[r2SCAN+rVV10] O₃ on the aminated (001) surface of monoclinic HfO₂, carrying 3.8 bridging NH₂ and 3.8 bridging OH groups per nm², not dissociated, surface concentration 0.95E14 cm-2 (remark: not checked against measurements; the surface is metastable, as it has a lower form; at best metastable, as a reacted form is lower in r2SCAN+rVV10; a bond of the surface opens): adsorbate binding energy Eb (more negative = stronger binding) = -1.24 eV
[vdW-DF2] Ir(111) with adsorbed H₂O₂ and no other surface species or termination layer, not dissociated, surface concentration 0.98E14 cm-2 (remark: the same calculation in r2SCAN+rVV10 missed its lab check; at best metastable, as a reacted form is lower in r2SCAN+rVV10): adsorbate binding energy Eb (more negative = stronger binding) = -0.43 eV